Compound	Symmetry	Case	Theory	Remark	Result
Sr2NH	R-3m, No. 166	mobile electrons	r2SCAN with spin–orbit coupling	-	thermopower S with 1e+18 carriers/cm³ at room temperature -550 μV K⁻¹; thermopower S with 1e+19 carriers/cm³ at room temperature -354 μV K⁻¹; thermopower S with 1e+20 carriers/cm³ at room temperature -170 μV K⁻¹; thermopower S with 1e+21 carriers/cm³ at room temperature -54 μV K⁻¹
AgAsO3	R-3, No. 148	mobile electrons	r2SCAN with spin–orbit coupling	The undoped crystal's own electrons and holes change the coefficient by 10 μV/K or more up to 10¹⁸ per cm³ at 900 K, and the second set's often at heavier doping and lower temperature too. Those values hang on the gap, and on giving electrons and holes the same relaxation time. r2SCAN usually makes a gap too narrow. HSE06 gives these bands a gap of 2.17 eV	thermopower S with 1e+18 carriers/cm³ at room temperature -332 μV K⁻¹; thermopower S with 1e+19 carriers/cm³ at room temperature -151 μV K⁻¹; thermopower S with 1e+20 carriers/cm³ at room temperature -41 μV K⁻¹
KCuS	Pnma	electrons	r2SCAN with spin–orbit coupling	-	thermopower S with 1e+18 carriers/cm³ at room temperature -450 μV K⁻¹; thermopower S with 1e+19 carriers/cm³ at room temperature -256 μV K⁻¹; thermopower S with 1e+20 carriers/cm³ at room temperature -95 μV K⁻¹; thermopower S with 1e+21 carriers/cm³ at room temperature -33 μV K⁻¹
InGaAsP	R3m	electrons	HSE06 with spin–orbit coupling	-	thermopower S with 1e+18 carriers/cm³ at room temperature -189 μV K⁻¹; thermopower S with 1e+19 carriers/cm³ at room temperature -64 μV K⁻¹; thermopower S with 1e+20 carriers/cm³ at room temperature -30 μV K⁻¹
BaCuN	C2/c, No. 15	mobile electrons	HSE06 with spin–orbit coupling	-	thermopower S with 1e+18 carriers/cm³ at room temperature -344 μV K⁻¹; thermopower S with 1e+19 carriers/cm³ at room temperature -159 μV K⁻¹; thermopower S with 1e+20 carriers/cm³ at room temperature -46 μV K⁻¹
TiSi2O6	C2/c, No. 15	mobile electrons	r2SCAN with spin–orbit coupling	The electrons are so heavy that they may hop rather than move in bands, which the calculation assumes	thermopower S with 1e+18 carriers/cm³ at room temperature -785 μV K⁻¹; thermopower S with 1e+19 carriers/cm³ at room temperature -586 μV K⁻¹; thermopower S with 1e+20 carriers/cm³ at room temperature -387 μV K⁻¹; thermopower S with 1e+21 carriers/cm³ at room temperature -184 μV K⁻¹
zircon ErVO4	-	mobile electrons	HSE06	-	thermopower S with 1e+18 carriers/cm³ at room temperature -509 μV K⁻¹; thermopower S with 1e+19 carriers/cm³ at room temperature -313 μV K⁻¹; thermopower S with 1e+20 carriers/cm³ at room temperature -135 μV K⁻¹; thermopower S with 1e+21 carriers/cm³ at room temperature -36 μV K⁻¹
Al2CS	I-42d	holes	r2SCAN with spin–orbit coupling	-	thermopower S with 1e+18 carriers/cm³ at room temperature 630 μV K⁻¹; thermopower S with 1e+19 carriers/cm³ at room temperature 432 μV K⁻¹; thermopower S with 1e+20 carriers/cm³ at room temperature 242 μV K⁻¹; thermopower S with 1e+21 carriers/cm³ at room temperature 101 μV K⁻¹
BaY2O4	Cmcm, No. 63	mobile electrons	HSE06 with spin–orbit coupling	-	thermopower S with 1e+18 carriers/cm³ at room temperature -436 μV K⁻¹; thermopower S with 1e+19 carriers/cm³ at room temperature -243 μV K⁻¹; thermopower S with 1e+20 carriers/cm³ at room temperature -87 μV K⁻¹
MgGe2Se3	Immm, No. 71	hole carriers	r2SCAN with spin–orbit coupling	The undoped crystal's own electrons and holes change the coefficient by 10 μV/K or more up to 10¹⁹ per cm³ at 900 K, and the second set's often at heavier doping and lower temperature too. Those values hang on the gap, and on giving electrons and holes the same relaxation time. r2SCAN usually makes a gap too narrow. HSE06 gives these bands a gap of 0.88 eV	thermopower S with 1e+18 carriers/cm³ at room temperature 364 μV K⁻¹; thermopower S with 1e+19 carriers/cm³ at room temperature 177 μV K⁻¹; thermopower S with 1e+20 carriers/cm³ at room temperature 63 μV K⁻¹
NaAuF4	I4/mcm, No. 140	hole carriers	HSE06 with spin–orbit coupling	-	thermopower S with 1e+18 carriers/cm³ at room temperature 755 μV K⁻¹; thermopower S with 1e+19 carriers/cm³ at room temperature 557 μV K⁻¹; thermopower S with 1e+20 carriers/cm³ at room temperature 362 μV K⁻¹; thermopower S with 1e+21 carriers/cm³ at room temperature 186 μV K⁻¹
ScHCl	R-3m	holes	r2SCAN with spin–orbit coupling	The undoped crystal's own electrons and holes change the coefficient by 10 μV/K or more up to 10²⁰ per cm³ at 300 K, up to 10²¹ at 600 K and up to 10²¹ at 900 K, and the second set's often at heavier doping and lower temperature too. Those values, of which some even have their sign reversed, hang on the overlap, and on giving electrons and holes the same relaxation time. r2SCAN can close a real gap. HSE06 gives these bands no gap	thermopower S with 1e+18 carriers/cm³ at room temperature -31 μV K⁻¹; thermopower S with 1e+19 carriers/cm³ at room temperature -31 μV K⁻¹; thermopower S with 1e+20 carriers/cm³ at room temperature -30 μV K⁻¹; thermopower S with 1e+21 carriers/cm³ at room temperature 9 μV K⁻¹
sillenite-type Bi12SiO20	-	hole carriers	r2SCAN with spin–orbit coupling	-	thermopower S with 1e+18 carriers/cm³ at room temperature 634 μV K⁻¹; thermopower S with 1e+19 carriers/cm³ at room temperature 436 μV K⁻¹; thermopower S with 1e+20 carriers/cm³ at room temperature 243 μV K⁻¹; thermopower S with 1e+21 carriers/cm³ at room temperature 84 μV K⁻¹
KBPO4F	Cc, No. 9	mobile electrons	r2SCAN with spin–orbit coupling	-	thermopower S with 1e+18 carriers/cm³ at room temperature -422 μV K⁻¹; thermopower S with 1e+19 carriers/cm³ at room temperature -228 μV K⁻¹; thermopower S with 1e+20 carriers/cm³ at room temperature -72 μV K⁻¹
LiCaGaF6	P-31c	electrons	r2SCAN with spin–orbit coupling	-	thermopower S with 1e+18 carriers/cm³ at room temperature -430 μV K⁻¹; thermopower S with 1e+19 carriers/cm³ at room temperature -236 μV K⁻¹; thermopower S with 1e+20 carriers/cm³ at room temperature -79 μV K⁻¹
ordered Ba0.5Ca1.5Si5O3N6	P1, No. 1	hole carriers	HSE06 with spin–orbit coupling	-	thermopower S with 1e+18 carriers/cm³ at room temperature 603 μV K⁻¹; thermopower S with 1e+19 carriers/cm³ at room temperature 405 μV K⁻¹; thermopower S with 1e+20 carriers/cm³ at room temperature 208 μV K⁻¹; thermopower S with 1e+21 carriers/cm³ at room temperature 57 μV K⁻¹
Mg4ZrN4	P-1, No. 2	mobile electrons	r2SCAN with spin–orbit coupling	-	thermopower S with 1e+18 carriers/cm³ at room temperature -373 μV K⁻¹; thermopower S with 1e+19 carriers/cm³ at room temperature -186 μV K⁻¹; thermopower S with 1e+20 carriers/cm³ at room temperature -56 μV K⁻¹
Ge2OF2	C2/m	electrons	HSE06 with spin–orbit coupling	-	thermopower S with 1e+18 carriers/cm³ at room temperature -620 μV K⁻¹; thermopower S with 1e+19 carriers/cm³ at room temperature -422 μV K⁻¹; thermopower S with 1e+20 carriers/cm³ at room temperature -231 μV K⁻¹; thermopower S with 1e+21 carriers/cm³ at room temperature -85 μV K⁻¹
Sr2MgBiSb	Cmc21, No. 36	hole carriers	r2SCAN with spin–orbit coupling	The undoped crystal's own electrons and holes change the coefficient by 10 μV/K or more up to 10¹⁸ per cm³ at 900 K, and the second set's often at heavier doping and lower temperature too. Those values hang on the gap, and on giving electrons and holes the same relaxation time. r2SCAN usually makes a gap too narrow. HSE06 gives these bands a gap of 0.88 eV	thermopower S with 1e+18 carriers/cm³ at room temperature 453 μV K⁻¹; thermopower S with 1e+19 carriers/cm³ at room temperature 263 μV K⁻¹; thermopower S with 1e+20 carriers/cm³ at room temperature 112 μV K⁻¹; thermopower S with 1e+21 carriers/cm³ at room temperature 21 μV K⁻¹
ordered Mg0.25Zn0.75Se	I-42m, No. 121	hole carriers	r2SCAN with spin–orbit coupling	-	thermopower S with 1e+18 carriers/cm³ at room temperature 524 μV K⁻¹; thermopower S with 1e+19 carriers/cm³ at room temperature 328 μV K⁻¹; thermopower S with 1e+20 carriers/cm³ at room temperature 150 μV K⁻¹; thermopower S with 1e+21 carriers/cm³ at room temperature 51 μV K⁻¹
YAgSe2	P212121, No. 19	mobile electrons	HSE06 with spin–orbit coupling	-	thermopower S with 1e+18 carriers/cm³ at room temperature -549 μV K⁻¹; thermopower S with 1e+19 carriers/cm³ at room temperature -353 μV K⁻¹; thermopower S with 1e+20 carriers/cm³ at room temperature -173 μV K⁻¹; thermopower S with 1e+21 carriers/cm³ at room temperature -48 μV K⁻¹
antifluorite Li2O	-	hole carriers	HSE06 with spin–orbit coupling	-	thermopower S with 1e+18 carriers/cm³ at room temperature 726 μV K⁻¹; thermopower S with 1e+19 carriers/cm³ at room temperature 528 μV K⁻¹; thermopower S with 1e+20 carriers/cm³ at room temperature 332 μV K⁻¹; thermopower S with 1e+21 carriers/cm³ at room temperature 152 μV K⁻¹
laurionite-type Pb(OH)I	-	mobile electrons	r2SCAN with spin–orbit coupling	-	thermopower S with 1e+18 carriers/cm³ at room temperature -584 μV K⁻¹; thermopower S with 1e+19 carriers/cm³ at room temperature -387 μV K⁻¹; thermopower S with 1e+20 carriers/cm³ at room temperature -202 μV K⁻¹; thermopower S with 1e+21 carriers/cm³ at room temperature -65 μV K⁻¹
ZrOTe	P4/nmm, No. 129	mobile electrons	r2SCAN with spin–orbit coupling	The undoped crystal's own electrons and holes change the coefficient by 10 μV/K or more up to 10¹⁸ per cm³ at 600 K and up to 10²⁰ at 900 K, and the second set's often at heavier doping and lower temperature too. Those values, of which some even have their sign reversed, hang on the gap, and on giving electrons and holes the same relaxation time. r2SCAN usually makes a gap too narrow. HSE06 gives these bands a gap of 1.03 eV	thermopower S with 1e+18 carriers/cm³ at room temperature -640 μV K⁻¹; thermopower S with 1e+19 carriers/cm³ at room temperature -443 μV K⁻¹; thermopower S with 1e+20 carriers/cm³ at room temperature -250 μV K⁻¹; thermopower S with 1e+21 carriers/cm³ at room temperature -95 μV K⁻¹
YbMgSn	P-62m	holes	r2SCAN with spin–orbit coupling	The undoped crystal's own electrons and holes change the coefficient by 10 μV/K or more up to 10²¹ per cm³ at 300 K, up to 10²¹ at 600 K and up to 10²¹ at 900 K, and the second set's often at heavier doping and lower temperature too. Those values, of which some even have their sign reversed, hang on the overlap, and on giving electrons and holes the same relaxation time. r2SCAN can close a real gap; The holes are so heavy that they may hop rather than move in bands, which the calculation assumes	thermopower S with 1e+18 carriers/cm³ at room temperature -106 μV K⁻¹; thermopower S with 1e+19 carriers/cm³ at room temperature -106 μV K⁻¹; thermopower S with 1e+20 carriers/cm³ at room temperature -107 μV K⁻¹; thermopower S with 1e+21 carriers/cm³ at room temperature -102 μV K⁻¹
Ba3Zn6Si4TeO20	C2/m	holes	HSE06 with spin–orbit coupling	-	thermopower S with 1e+18 carriers/cm³ at room temperature 665 μV K⁻¹; thermopower S with 1e+19 carriers/cm³ at room temperature 467 μV K⁻¹; thermopower S with 1e+20 carriers/cm³ at room temperature 270 μV K⁻¹; thermopower S with 1e+21 carriers/cm³ at room temperature 82 μV K⁻¹
ordered Cd0.875Zn0.125Te	F-43m, No. 216	mobile electrons	r2SCAN with spin–orbit coupling	-	thermopower S with 1e+18 carriers/cm³ at room temperature -198 μV K⁻¹; thermopower S with 1e+19 carriers/cm³ at room temperature -65 μV K⁻¹
KC3O4N3	C2/m, No. 12	hole carriers	r2SCAN with spin–orbit coupling	The undoped crystal's own electrons and holes change the coefficient by 10 μV/K or more up to 10¹⁸ per cm³ at 900 K, and the second set's often at heavier doping and lower temperature too. Those values hang on the gap, and on giving electrons and holes the same relaxation time. r2SCAN usually makes a gap too narrow. HSE06 gives these bands a gap of 1.61 eV	thermopower S with 1e+18 carriers/cm³ at room temperature 525 μV K⁻¹; thermopower S with 1e+19 carriers/cm³ at room temperature 329 μV K⁻¹; thermopower S with 1e+20 carriers/cm³ at room temperature 149 μV K⁻¹; thermopower S with 1e+21 carriers/cm³ at room temperature 41 μV K⁻¹
CuInS2	Pna21	holes	r2SCAN with spin–orbit coupling	The undoped crystal's own electrons and holes change the coefficient by 10 μV/K or more up to 10¹⁹ per cm³ at 600 K and up to 10²⁰ at 900 K, and the second set's often at heavier doping and lower temperature too. Those values, of which some even have their sign reversed, hang on the gap, and on giving electrons and holes the same relaxation time. r2SCAN usually makes a gap too narrow. HSE06 gives these bands a gap of 1.21 eV	thermopower S with 1e+18 carriers/cm³ at room temperature 583 μV K⁻¹; thermopower S with 1e+19 carriers/cm³ at room temperature 388 μV K⁻¹; thermopower S with 1e+20 carriers/cm³ at room temperature 208 μV K⁻¹; thermopower S with 1e+21 carriers/cm³ at room temperature 78 μV K⁻¹
Sb2AsSe2	C2/m, No. 12	mobile electrons	HSE06 with spin–orbit coupling	-	thermopower S with 1e+18 carriers/cm³ at room temperature -374 μV K⁻¹; thermopower S with 1e+19 carriers/cm³ at room temperature -187 μV K⁻¹; thermopower S with 1e+20 carriers/cm³ at room temperature -68 μV K⁻¹
NaBN2H6	P21/c, No. 14	hole carriers	HSE06 with spin–orbit coupling	The holes are so heavy that they may hop rather than move in bands, which the calculation assumes	thermopower S with 1e+18 carriers/cm³ at room temperature 774 μV K⁻¹; thermopower S with 1e+19 carriers/cm³ at room temperature 576 μV K⁻¹; thermopower S with 1e+20 carriers/cm³ at room temperature 377 μV K⁻¹; thermopower S with 1e+21 carriers/cm³ at room temperature 178 μV K⁻¹
FeSi-type OsSi	-	mobile electrons	r2SCAN with spin–orbit coupling	The undoped crystal's own electrons and holes change the coefficient by 10 μV/K or more up to 10¹⁸ per cm³ at 300 K, up to 10²⁰ at 600 K and up to 10²¹ at 900 K, and the second set's often at heavier doping and lower temperature too. Those values, of which some even have their sign reversed, hang on the gap, and on giving electrons and holes the same relaxation time. HSE06 gives these bands a gap of 0.77 eV	thermopower S with 1e+18 carriers/cm³ at room temperature -423 μV K⁻¹; thermopower S with 1e+19 carriers/cm³ at room temperature -475 μV K⁻¹; thermopower S with 1e+20 carriers/cm³ at room temperature -286 μV K⁻¹; thermopower S with 1e+21 carriers/cm³ at room temperature -121 μV K⁻¹